| Compound | Symmetry | Theory | Remark | RPBE electric double-layer capacitance [μF/cm²] | Potential of zero charge (RPBE) [V] |
|---|---|---|---|---|---|
| trigonal Pd-Au-Sn compound PdAuSn2 | #164 | RPBE | on (10−10) | 21.1 | -0.53 |
| PdAu | R-3m | RPBE | on (01−12) | 13.8 | 0.46 |
| tetragonal bismuth indium selenide (BiIn3Se2) | #139 | RPBE | on (110) | 15.1 | -0.67 |
| hexagonal Pd-Ag-Sn compound Pd5AgSn3 | #193 | RPBE | on (10−10) | 16.1 | -0.19 |
| ullmannite-type PdSbTe | - | RPBE | on (100) | 14.9 | -0.23 |
| Pd3Au5 | Cmmm | RPBE | on (221) | 14.1 | 0.41 |
| SnBi | I-4m2 | RPBE | on (100) | 15.4 | -0.73 |
| rhombohedral zinc tin bismuth arsenide (ZnSnBiAs) | #160 | RPBE | on (10−14) | 18.9 | -0.39 |
| orthorhombic Ag-Ga compound AgGa | #62 | RPBE | on (010) | 15.3 | -0.71 |
| monoclinic copper tin antimonide (CuSn2Sb3) | #9 | RPBE | on (11−1) | 13.3 | -0.55 |
| rhombohedral CuGeAsTe | #160 | RPBE | on (01−12) | 13.9 | 0.20 |